Simulation summary

Q: What does r²SCAN give for a vacancy of Sb next to interstitial H in zinc-blende GaSb in F-43m (charge +2, C3v symmetry)?
A: The H-Ga bond distance at the defect in the 64-site cell with one k-point is 1.591 angstrom and the total spin magnetic moment is 0 μ_B.